DFT results

rev-vdW-DF2 predicts that the decomposition of surface-bound SiH2Cl2 to surface-bound SiHCl2 and H on Si-terminated IrSi(011) (b < a < c) bearing an Ir precoverage of 19.1 per nm² (surface cell area 1.57 nm²) (remark: the saddle is mainly another motion than the bond's breaking) has a transition-state Si–H bond length for the bond being broken of 1.54 angstrom, an absolute value of the transition-state imaginary frequency, frozen slab of 32 1/cm, a net adsorbate charge at the transition state from Bader analysis of 0.09 e and a ZPE correction to the forward barrier of -0.03 eV.
DFT (r2SCAN) predicts that a Zn atom (with a share of the trapped electrons; neighbours O at 2.00, 2.08 and 2.18 Å; nearest metal Ga at 2.51 Å; 2.6 Å from the defect) at interstitial H (charge -1; as a hydroxyl; nearest metals Ga at 2.4 Å, Ga at 2.6 Å, Zn at 2.6 Å, Ga at 2.7 Å and Zn at 2.9 Å) in amorphous Ga-Zn-O with Ga:Zn = 5:1 (remark: not checked against measurements; a learned potential made the glass; metals trap two of the electrons; includes a lasting rearrangement of the glass; without the cell's charged background, about 0.2 eV higher per unit of positive charge; with the core hole its sign may differ) has an initial-state Zn 1s core-level shift (CLS) from the mean Zn binding energy in the defect-free film of 1.30 eV and an initial-state ΔBE(Zn 1s) vs. the same atom without the defect of 0.90 eV.
hybrid DFT (HSE06) predicts that V_N near the Si3N4/Al0.25Ga0.75N interface on the polar faces of Al0.25Ga0.75N (within amorphous Si3N4, 5.5 Å from interface 1 (Al0.25Ga0.75N (0001), metal face, against Si3N4), 3 Si neighbours at the site) (remark: one site in one model; the defect moves or rebonds away from this site; this method missed its lab check) has an E_t − E_v (+1/-1), Al0.25Ga0.75N of 2.56 eV, a thermodynamic transition level (+1/-1), energy below the conduction band edge of Al0.25Ga0.75N of 1.16 eV, an E(+1/-1) − E_V, with E_V of amorphous Si3N4 of 2.04 eV and a trap depth below the conduction band of amorphous Si3N4, +1/-1 transition of 2.41 eV.
PBE0-D3(BJ)//ωB97X-D3(BJ) gives gas-phase ligand exchange between ScHBr2 and BH3 to form ScH2Br and BH2Br (remark: not checked against measurements) an enthalpy of reaction at 298 K of 137.0 kJ mol⁻¹.
r2SCAN on HSE06 geometries gives Be(Si)–Al(Si) in 4H-SiC (4H polytype, charge 0, spin 1/2, on the hexagonal site of Si and the quasi-cubic site of Si, about Cs symmetry, nucleus: Al with 4 C at 1.95 to 2.08 Å, part of the defect, 4.46 Å from the atom with the most spin) (remark: the ground state is unsure; may be spin-contaminated; the isotropic part lacks core polarization) a ²⁷Al isotropic hyperfine coupling constant of 2.92 MHz and a ²⁷Al dipolar hyperfine coupling b (A_∥ = a_iso + 2b) of -0.23 MHz.
DFT (r2SCAN) predicts that SiO2(001) in P42/mnm, tetragonal (rutile type, slab thickness 16.0 Å, relaxed in a 1×1 in-plane cell, interplanar spacing across the cut 1.33 Å, both sides terminated by Si and O, Si lying 0.35 Å beneath the topmost atom) (remark: may depend on the slab's thickness) has an outward relaxation relative to the bulk-terminated position of -0.22 angstrom, a lateral displacement relative to the bulk-terminated position of 0.00 angstrom, a net Bader charge of 3.18 e and a shortest Si-O interatomic distance of 1.658 angstrom.
HSE06 ΔSCF gives an O atom (bonded to 2 Si at 1.62 Å with an angle of 147°; 3.4 Å from the defect's centre; 2.5 Å into the amorphous SiO2 from the Si0.75Ge0.25/SiO2 interface at the channel's upper face) at a Si dangling bond (backed by one Ge, one O and one Si) with added CH3 (charge 0; 0.2 Å into the amorphous SiO2 from the Si0.75Ge0.25/SiO2 interface at the channel's upper face) in a stack of HfO2/SiO2 on Si0.75Ge0.25(001) strained to Si (remark: atoms' shifts narrowly missed their lab check; one small model of the interface; the alloy is an ordered stand-in) an O 1s BE shift vs. the mean BE inside defect-free a-SiO2 on the channel's top surface of 0.01 eV.
optB88-vdW//rev-vdW-DF2 gives atomic Cl adsorbed on Al/Cu-terminated η2-CuAl(001) (axes b < c < a) (remark: the same calculation in rev-vdW-DF2 missed its lab check on binding energies) a ΔG of adsorption at 200 °C and a pressure of 10 Pa, harmonic adsorbate model of -3.14 eV, a ΔG of adsorption at 300 °C and a pressure of 10 Pa, harmonic adsorbate model of -2.95 eV and a ΔG of adsorption at 400 °C and a pressure of 10 Pa, harmonic adsorbate model of -2.75 eV.
rev-vdW-DF2 predicts that a bilayer of ZrSSe (Se-Zr-S from the bottom) on ZrSe2 in AbC AbC stacking (sites lettered from the bottom, anions in capitals, strained to a common lattice) (remark: not checked against measurements) has a VB edge position relative to E_vac on the upper side of -5.645 eV and a conduction band edge E_c relative to the vacuum level on the upper side of -5.356 eV.
DFT (r2SCAN) predicts that a Ga atom (bonded to 4 O; 3.97 Å from the defect) at an O vacancy holding one H (charge -1; as H on metal; the missing O was bonded to 3 Ga; nearest metals Ga at 2.0 Å, Ga at 2.2 Å, Ga at 2.2 Å, Ga at 3.4 Å and In at 3.5 Å) in amorphous In-Ga-O with In:Ga = 1:5 (remark: such values missed their lab check; a learned potential made the glass; it may ionize in a larger cell; metals trap two of the electrons, and in HSE06 such forms are almost never as stable as charge +1) has a NQCC C_Q for Ga-71 of 15.8 MHz and an EFG asymmetry parameter η of 0.67.
DFT (r2SCAN) gives the 10 O atoms (those within 4 Å of the defect) at interstitial H (charge -1; as H on metal; nearest metals Ga at 1.6 Å, Ga at 2.7 Å, Zn at 3.0 Å, Zn at 3.0 Å and Ga at 3.1 Å) in amorphous Ga-Zn-O with Ga:Zn = 2:1 (remark: not checked against measurements; a learned potential made the glass; usually not the lowest form at this charge; without the cell's charged background, about 0.2 eV higher per unit of positive charge) an average initial-state O 1s core-level binding energy shift relative to the same atoms in the defect-free structure of -0.03 eV.
r2SCAN with half a core hole gives an O atom (neighbours In at 2.18 Å (which has 6 O), In at 2.18 Å (5 O), In at 2.19 Å (6 O), In at 2.30 Å (6 O)) in amorphous In-Zn oxide (In:Zn = 2:1) (defect-free, quenched sample 1, 1 eV broadening, energy scale calibrated to ZnO's measured peak) (remark: not checked against measurements; a learned potential made the glass) a X-ray absorption cross-section σ at O K-edge peak 1 of 3 of 1.63 Mb, an O K-edge XAS peak cross-section (peak 2 of 3) of 0.81 Mb and an O K-edge XANES peak cross-section (peak 3 of 3) of 0.47 Mb.